First-principles data

| formula | system | functional | remark | core-level C 1s binding-energy shift (relative to C bonded to O and Co in gaseous CCTBA, a mean over 6 such atoms) [eV] | final-state (screening) part of the C 1s shift (relative to C bonded to O and Co in gaseous CCTBA, a mean over 6 such atoms) [eV] |
|---|---|---|---|---|---|
| hydroxylated monoclinic HfO2(-111), with 2.3 terminal OH and 2.3 bridging OH per nm² | C atom (bonded to O and Co; one of 6 alike) of intact adsorbed dicobalt hexacarbonyl tert-butylacetylene, coverage 0.76 per nm² | r2SCAN ΔSCF on r2SCAN+rVV10 geometries | not checked against measurements; less sure, as electrons probably drifted into a level that the hole pulls down | -0.04 | -0.86 |